Computed values

With r2SCAN ΔSCF on r2SCAN+rVV10 geometries, we obtain for a Xe atom (no bond to the surface) of reacted XeF2 (split into Xe (with no bond to the surface), F (on Ge) and F (on Si)) on Si0.5Ge0.5(100), with OH on each dimer's Si and H on its Ge, on alternate sides of the row (coverage 0.82 per nm²) (remark: not checked against measurements; one random arrangement of the alloy; other products may be lower) a shift in Xe 3d5/2 core ionisation energy relative to xenon attached to 2 F in XeF2 gas of -4.27 eV, a ΔBE_initial(Xe 3d5/2) vs. Xe bonded to 2 F in XeF2(g) of -3.19 eV and a final-state relaxation contribution to the Xe 3d5/2 chemical shift from xenon bonded to 2 fluorine atoms in the free XeF2 molecule of -1.08 eV.